First-principles data

Compound & Symmetry & System & Functional & Remark & Result \\
\hline
low-density amorphous InGaZnO$_{4}$ (4.75 g/cm³) & - & O atom (neighbours Ga at 1.82 Å (which has 4 O), Zn at 1.98 Å (4 O), In at 2.04 Å (5 O); 2.95 Å from the defect) at interstitial H (charge -1; as H on metal; nearest metals In at 1.8 Å, Ga at 2.8 Å, In at 3.1 Å, In at 3.1 Å and Zn at 3.2 Å) & r²SCAN ΔSCF & not checked against measurements; a learned potential made the glass; usually not the lowest form at this charge; without the cell's charged background, about 0.2 eV higher per unit of positive charge & O 1s core-level binding energy shift relative to the O average in the defect-free film -0.71 eV \\
alpha-quartz SiO2 & P3221 & C on O's site next to interstitial H, charge +1, atom: O with 2 Si at 1.61 to 1.64 Å, 2.6 Å from the defect & HSE06 ΔSCF on r²SCAN geometries & such values missed their lab check & O 1s core-electron binding energy shift (ΔCEBE) relative to the pristine lattice 1.05 eV \\